crystal; system; theory; remark; result
Ca/Zr co-substituted AlN in the layered hexagonal phase, kept flat, with cation-site fractions of 8.33% and 8.33%, respectively; fully relaxed, single Al40Ca4Zr4N48 SQS; LDA; not checked against measurements; "a 3.366 Å; c lattice parameter 4.253 Å"
Ta(HI)(NH)I2* dissociation into Ta(NH)I2* + HI* on the nitrogen-terminated (10-11) surface of ε-TaN; -; r2SCAN+rVV10//rev-vdW-DF2; "the same calculation in rev-vdW-DF2 missed its lab check; only an estimate, as no saddle converged"; ETS − EIS, with the adsorbed reactant as initial state 0.11 eV
aqueous conversion of [Ni(C4H3O6)(H2O)3]⁻ (octahedral, triplet, ligand bound by 1 alcohol O and 2 carboxyl O, protonated at alcohol O) to [Ni(C4H3O6)(H2O)3]⁻ (octahedral, triplet, ligand bound by 1 alcohol O, 1 alcohol OH and 1 carboxyl O, protonated at coordinated alcohol O); ligand, in any protonation state: L-tartrate; PBE0-D3(BJ)/SMD//B3LYP-D4 with no outer waters; not checked against measurements; change in standard Gibbs free energy at 25 °C 3.3 kJ/mol
gas-phase dissociative ionization e⁻ + AlMe2Ph → AlMePh⁺ + CH3 + 2 e⁻; -; PBE0-D3(BJ)//ωB97X-D3(BJ); not checked against measurements; thermodynamic threshold (T = 0 K) 9.53 eV
CH3C(CH2)N adsorbate on Ni(111); -; rev-vdW-DF2; -; "shortest C–Ni bond length between adsorbate and surface 1.99 Å; shortest N–Ni bond length between adsorbate and surface 1.84 Å; intra-adsorbate C–H bond length 1.10 Å; longest C-C bond length in the adsorbate 1.50 Å; intra-adsorbate C–N bond length 1.36 Å"
interstitial nitrogen at the (310)[001] Σ5 symmetric tilt grain boundary of L1₂ Al3Sc; 1.06 nm² per solute atom; RPBE; not checked against measurements; Rice-Wang change in work of separation per solute atom, solute at its most stable site on either fracture surface (negative if embrittling) -0.13 eV
CH3CH(CH3)NC(CH3)N(ads) → CH3C(CH3)NC(CH3)N(ads) + H(ads) on the Cu(111) surface; -; harmonic transition-state theory on r2SCAN+rVV10//rev-vdW-DF2; the same calculation in rev-vdW-DF2 missed its lab check on barriers; "lg(k_fwd/s⁻¹) at 200 °C 4.3; lg(k_fwd/s⁻¹) at 300 °C 5.9; lg(k_fwd/s⁻¹) at 400 °C 7.1; log10 of the reverse rate coefficient in s⁻¹ per surface site at 300 °C, for unit coverages of the reacting species 7.3"
NiAl grain boundary (CsCl prototype, asymmetric tilt, rotation axis [110], rotation angle 24.7°, GB planes (-6 6 5)/(-7 7 1)); -; r2SCAN; a lower structure may exist; r_max of the interstitial voids (to the nearest nucleus) 2.07 Å
H-covered Si(100)-(2×1) at 1 ML (one H per dimer atom); reaction Si-H* + HfBr4 → Si-HfBr3* + HBr (ligand exchange on a hydrogen-ended surface), A = 1.18 nm² per surface cell; HSE06-D3(BJ)//r2SCAN+rVV10; not checked against measurements; "energy of adsorption before reaction, with negative values for bound states -0.77 eV; net reaction energy including product desorption, from separated reactants to separated products 1.05 eV; energy of the adsorbed products relative to the separated reactants, before desorption 0.61 eV; desorption energy of the gas-phase product 0.44 eV"
interstitial H in amorphous In-Zn oxide (In:Zn = 1:5); Fermi level at the conduction band minimum, against ½H2; DD-PBE0; "a learned potential made the glass; not checked against measurements"; "standard deviation of the defect formation energy across sites (q = +1) 0.20 eV; SD over sites of the formation energy E_f in the -1 charge state (non-hydride configurations excluded at -1) 0.37 eV"
the gas-phase reaction Si(CH3)3(N(CH3)2) + Si(NH2)(OSiH3)3 → Si(CH3)3(NH2) + Si(OSiH3)3(N(CH3)2); "second reactant: a molecular model of an amino group on oxide; surface modeled: silicon oxynitride"; transition-state theory with Eckart tunneling on PW6B95-D3(BJ)//ωB97X-D3(BJ); "not checked against measurements; part of the path wasn't followed, so the barrier may be higher"; "log10 of the bimolecular rate constant in cm³/(molecule·s) at 100 °C (high-pressure limit) -31.0; log10 of the bimolecular rate constant in cm³/(molecule·s) at 200 °C (high-pressure limit) -28.5; log10 of the bimolecular rate constant in cm³/(molecule·s) at 300 °C (high-pressure limit) -26.9; log10 of the bimolecular rate constant in cm³/(molecule·s) at 400 °C (high-pressure limit) -25.7"
the gas-phase dissociative electron attachment e⁻ + Ir(CO)2 → Ir(CO)⁻ + CO; -; r2SCAN-D4//ωB97X-D3(BJ); "not checked against measurements; includes a large, rough spin-orbit shift"; thermodynamic threshold (T = 0 K) 0.98 eV
OH-terminated m-HfO2(001) (7.6 bridging OH nm⁻²); "surface Hf atom (bonded to 6 O, and to Cl of the adsorbate; 1.1 Å below the adsorbate-free surface's top heavy atom) beside the adsorbed product of the step O-H* + TaCl5 → O-TaCl4* + HCl, coverage 0.95 × 10¹⁴ cm⁻²"; PBEsol ΔSCF on r2SCAN+rVV10 geometries; "its lab check passed, but had no case like this; the product may have lower forms; less sure for a transition metal in a compound"; Hf 4f7/2 core-level shift with respect to the substrate line 0.27 eV
Cu2O(100) with 5.6 bridging OH per 100 Å² (model for the native oxide on copper); "reaction Ru(EtCp)2 → C14H17Ru* + H* (by C-H scission; Ru(EtCp)2 = bis(ethylcyclopentadienyl)ruthenium) at a full inhibitor layer of butylphosphonic acid (bound by BuPO3H2 + OH* → PC4H10O3* + H2O; 5.6 per nm²), less one molecule per cell,, 1.43 nm² slab cell, gas phase at 10 Pa"; transition-state theory on optB88-vdW//r2SCAN+rVV10; "not checked against measurements; a surface atom is drawn up, over an unknown barrier; from a constrained structure, not a true saddle; the final products' energy is unknown; the reference layer relaxed to a lower form; with estimated vibrations"; "base-10 logarithm of the per-site net rate in s⁻¹ at 150 °C, assuming no competing reactions -30.2; base-10 logarithm of the per-site net rate in s⁻¹ at 250 °C, assuming no competing reactions -24.5; base-10 logarithm of the per-site net rate in s⁻¹ at 350 °C, assuming no competing reactions -20.6"
two-atom system of uncharged Ti and Cr in free space; spin-polarized (unrestricted), lowest state found; scalar-relativistic r2SCAN; -; "net number of unpaired spins at a separation of 0.2 Å 2; net number of unpaired spins at a separation of 0.25 Å 2; net number of unpaired spins at a separation of 0.3 Å 2; net number of unpaired spins at a separation of 0.35 Å 2; net number of unpaired spins at a separation of 0.4 Å 2; net number of unpaired spins at a separation of 0.45 Å 2"
C_S in freestanding 1L WS2 (2H phase, biaxial strain ε = +4%); -; dielectric-dependent range-separated hybrid r2SCAN; -; "q at EF = E_VBM + Eg/2 0.00 e; stable charge state, max. 0.00 e; lowest stable charge state -1 e"